Simulation summary

compound & space group & system & method & change in total cell magnetization due to one vacancy [μB] \\
\hline
CuInGeSe$_{4}$ & I$\bar{4}$, #82 & neutral V$_{\mathrm{Se}}$ & r²SCAN & 0.00 \\
RuIr$_{2}$ & Immm, #71 & neutral V$_{\mathrm{Ir}}$ & r²SCAN & 0.00 \\
Hf$_{2}$Pd$_{3}$Zn & P$\bar{3}$m1, #164 & neutral V$_{\mathrm{Zn}}$ & r²SCAN & 0.00 \\
YCoBN & P4/nmm, #129 & neutral V$_{\mathrm{N}}$ & r²SCAN & 0.00 \\
Cu$_{2}$MgSiS$_{4}$ & Pmn2$_{1}$, #31 & neutral V$_{\mathrm{S}}$ & HSE06 & 0.00 \\
Bi$_{3}$SbTe$_{2}$ & C2/c, #15 & neutral V$_{\mathrm{Te}}$ & r2SCAN+rVV10 & 0.00 \\
barium tetragermanate & P321, #150 & neutral V$_{\mathrm{O}}$ & HSE06 & 0.00 \\
Bi$_{2}$SbTe$_{3}$ & P$\bar{3}$m1, #164 & neutral V$_{\mathrm{Te}}$ & r2SCAN+rVV10 & 0.00 \\